Calculated properties

Calculations on AgZn (B2) (Zn richness: 0.32) with PBE yield an average work function of 4.39 eV, a spread in work function of 97 meV and a mean surface stress of 1.13 N/m. Calculations on ZrN (B1) (N richness: 0.65) with Quantum ESPRESSO (PBE, unrelaxed) yield an average work function of 2.54 eV and a spread in work function of 0 meV. With PBE, we obtain for TiN (B1) (N richness: 0.4) an average work function of 2.89 eV, a spread in work function of 0 meV and a mean surface stress of 3.98 N/m. With VASP (PBEsol), we obtain for Pd3Au (Strukturbericht L1_2) at 1 on the Au-richness scale an average work function of 5.33 eV, a spread in work function of 6 meV and a mean surface stress of 0.312 N/m.